Calculated properties

[LAK with a full core hole on r2SCAN geometries] amorphous 1:3:6 indium-gallium-zinc oxide, O atom (neighbours Ga at 1.84 Å (which has 4 O), Zn at 2.04 Å (4 O), Zn at 2.06 Å (4 O), In at 2.20 Å (6 O); 3.68 Å from the defect) at an O vacancy (charge +2; the missing O was bonded to 2 In, 1 Ga and 1 Zn; nearest metals In at 2.0 Å, Zn at 2.2 Å, Ga at 2.3 Å, In at 2.7 Å and Zn at 3.3 Å), 1 eV broadening, energy scale calibrated to ZnO's measured peak (remark: such values missed their lab check; a learned potential made the glass; includes a lasting rearrangement of the glass): leading-edge position of the O K-edge XAS at σ_abs = 0.25 Mb = 532.43 eV, normalized first moment of the O K-edge XAS spectrum over 528–548 eV = 538.61 eV, O K-edge XANES peak energy (peak 1 of 3) = 534.4 eV, energy of the 2nd of 3 maxima in the oxygen K-edge X-ray absorption spectrum = 537.4 eV, photon energy at the 3rd of 3 O K-edge absorption maxima = 542.5 eV
[LAK with a full core hole on r2SCAN geometries] low-density amorphous structure of InGaZnO4 at 5.53 grams per cubic centimetre, mean spectrum of 8 random O atoms, defect-free, quenched sample 4, 1 eV broadening, energy scale calibrated to ZnO's measured peak (remark: such values missed their lab check; a learned potential made the glass): leading-edge position of the O K-edge XAS at σ_abs = 0.25 Mb = 531.82 eV, normalized first moment of the O K-edge XAS spectrum over 528–548 eV = 538.50 eV, O K-edge XANES peak energy (peak 1 of 2) = 533.8 eV, energy of the 2nd of 2 maxima in the oxygen K-edge X-ray absorption spectrum = 536.7 eV